Calculated properties

Calculations on an O atom (bonded to 2 In and 3 Zn; to 2 In and 2 Zn without the defect; 2.42 Å from the defect) at an O vacancy (charge +2; the missing O was bonded to 1 In, 1 Ga and 2 Zn; nearest metals Zn at 1.8 Å, Zn at 1.8 Å, Ga at 2.7 Å, In at 3.0 Å and Zn at 3.0 Å) in amorphous InGaZnO4 quenched at 3 K/ps with HSE06 on r2SCAN geometries (remark: such values missed their lab check; a learned potential made the glass; includes a lasting rearrangement of the glass) yield a ¹⁷O C_Q of 3.46 MHz.